Calculated properties

[RPBE on r²SCAN geometries] Ta4N3 (I4/mmm, no. 139), W dissolved, ordered alloy, X-rich limits defined by the elements or vacancy instability, phase diagram restricted to this compound and its elements (remark: not checked against measurements): equilibrium activation energy for diffusion by the interstitial mechanism, relative to its most stable site (Ta-rich limit) = 9.92 eV, equilibrium activation energy for diffusion by the interstitial mechanism, relative to its most stable site (N-rich limit) = 10.00 eV
[optB86b-vdW on r²SCAN geometries] VN (P-6m2, no. 187), Ru dissolved, chemical potentials bounded by the elemental phases or spontaneous vacancy formation, competing compounds not considered (remark: not checked against measurements; this route is in doubt): equilibrium activation energy for diffusion by the interstitial mechanism, relative to its most stable site (V-rich limit) = 9.53 eV, equilibrium activation energy for diffusion by the interstitial mechanism, relative to its most stable site (N-rich limit) = 12.27 eV
[RPBE on r²SCAN geometries] TiN (Fm-3m, no. 225), Co dissolved, chemical potentials bounded by the elemental phases or spontaneous vacancy formation, competing compounds not considered (remark: not checked against measurements): equilibrium activation energy for diffusion by the interstitial mechanism, relative to its most stable site (Ti-rich limit) = 3.89 eV, equilibrium activation energy for diffusion by the interstitial mechanism, relative to its most stable site (N-rich limit) = 5.65 eV
[optB86b-vdW on r²SCAN geometries] Ti5Si3 (P6_3/mcm, no. 193), Al dissolved, chemical potentials bounded by the elemental phases or spontaneous vacancy formation, competing compounds not considered (remark: not checked against measurements): equilibrium activation energy for diffusion by the interstitial mechanism, relative to its most stable site (Ti-rich limit) = 3.52 eV, equilibrium activation energy for diffusion by the interstitial mechanism, relative to its most stable site (Si-rich limit) = 2.88 eV
[optB86b-vdW on r²SCAN geometries] Ti2N (P4_2/mnm, no. 136), Li dissolved, chemical potentials bounded by the elemental phases or spontaneous vacancy formation, competing compounds not considered (remark: not checked against measurements; this route is in doubt): equilibrium activation energy for diffusion by the interstitial mechanism, relative to its most stable site (Ti-rich limit) = 1.38 eV, equilibrium activation energy for diffusion by the interstitial mechanism, relative to its most stable site (N-rich limit) = 3.55 eV
[optB86b-vdW on r²SCAN geometries] MoC (P-6m2, no. 187), Ru dissolved, chemical potentials bounded by the elemental phases or spontaneous vacancy formation, competing compounds not considered (remark: not checked against measurements): equilibrium activation energy for diffusion by the interstitial mechanism, relative to its most stable site (Mo-rich limit) = 9.04 eV, equilibrium activation energy for diffusion by the interstitial mechanism, relative to its most stable site (C-rich limit) = 9.49 eV
[RPBE on r²SCAN geometries] TaN (P-6m2), dissolved Ag, rich limits set by the pure elements or spontaneous vacancies, ignoring other compounds (remark: not checked against measurements; a lower, disordered structure isn't counted; this route is in doubt): equilibrium activation energy for diffusion by the interstitial mechanism, relative to its most stable site (Ta-rich limit) = 10.43 eV, equilibrium activation energy for diffusion by the interstitial mechanism, relative to its most stable site (N-rich limit) = 12.32 eV
[optB86b-vdW on r²SCAN geometries] Mo2N (I4_1/amd, no. 141), Co dissolved, chemical potentials bounded by the elemental phases or spontaneous vacancy formation, competing compounds not considered (remark: not checked against measurements; the host's order may not be its lowest; the perfect host can distort, which makes this less sure; a lower, rearranged form of the interstitial may be missing; this route is in doubt): equilibrium activation energy for diffusion by the interstitial mechanism, relative to its most stable site (Mo-rich limit) = 3.92 eV, equilibrium activation energy for diffusion by the interstitial mechanism, relative to its most stable site (N-rich limit) = 4.17 eV
[optB86b-vdW on r²SCAN geometries] MoN (Pnma), dissolved Si, rich limits set by the pure elements or spontaneous vacancies, ignoring other compounds (remark: not checked against measurements; the perfect host can distort, which makes this less sure; this route is in doubt): equilibrium activation energy for diffusion by the interstitial mechanism, relative to its most stable site (Mo-rich limit) = 6.12 eV, equilibrium activation energy for diffusion by the interstitial mechanism, relative to its most stable site (N-rich limit) = 7.19 eV
[optB86b-vdW on r²SCAN geometries] MoSi2 (I4/mmm, no. 139), Ag dissolved, chemical potentials bounded by the elemental phases or spontaneous vacancy formation, competing compounds not considered (remark: not checked against measurements; may not be converged with the cell's size; this route is in doubt): equilibrium activation energy for diffusion by the interstitial mechanism, relative to its most stable site (Mo-rich limit) = 6.68 eV, equilibrium activation energy for diffusion by the interstitial mechanism, relative to its most stable site (Si-rich limit) = 6.09 eV
[PBEsol on r²SCAN geometries] WN (Pm-3m), dissolved Li, rich limits set by the pure elements or spontaneous vacancies, ignoring other compounds (remark: not checked against measurements): equilibrium activation energy for diffusion by the interstitial mechanism, relative to its most stable site (W-rich limit) = 7.18 eV, equilibrium activation energy for diffusion by the interstitial mechanism, relative to its most stable site (N-rich limit) = 7.18 eV
[RPBE on r²SCAN geometries] TiSi2 (Fddd, no. 70), Ni dissolved, chemical potentials bounded by the elemental phases or spontaneous vacancy formation, competing compounds not considered (remark: not checked against measurements): equilibrium activation energy for diffusion by the interstitial mechanism, relative to its most stable site (Ti-rich limit) = 2.02 eV, equilibrium activation energy for diffusion by the interstitial mechanism, relative to its most stable site (Si-rich limit) = 1.82 eV
[r2SCAN] Ta (P4_2/mnm, no. 136), Co dissolved (remark: this method missed its lab check): activation energy for interstitial diffusion at equilibrium, referenced to the most stable site = 2.68 eV
[PBEsol on r²SCAN geometries] ZrB2 (P6/mmm, no. 191), Cu dissolved, chemical potentials bounded by the elemental phases or spontaneous vacancy formation, competing compounds not considered (remark: not checked against measurements; may not be converged with the cell's size; this route is in doubt): equilibrium activation energy for diffusion by the interstitial mechanism, relative to its most stable site (Zr-rich limit) = 8.13 eV, equilibrium activation energy for diffusion by the interstitial mechanism, relative to its most stable site (B-rich limit) = 7.18 eV
[r2SCAN] NbN (P-6m2, no. 187), Mo dissolved, chemical potentials bounded by the elemental phases or spontaneous vacancy formation, competing compounds not considered (remark: not checked against measurements): equilibrium activation energy for diffusion by the interstitial mechanism, relative to its most stable site (Nb-rich limit) = 12.38 eV, equilibrium activation energy for diffusion by the interstitial mechanism, relative to its most stable site (N-rich limit) = 15.03 eV
[PBEsol on r²SCAN geometries] Ta2N (P-31m), dissolved Ti, rich limits set by the pure elements or spontaneous vacancies, ignoring other compounds (remark: not checked against measurements; a lower, disordered structure isn't counted; this route is in doubt): equilibrium activation energy for diffusion by the interstitial mechanism, relative to its most stable site (Ta-rich limit) = 8.67 eV, equilibrium activation energy for diffusion by the interstitial mechanism, relative to its most stable site (N-rich limit) = 10.25 eV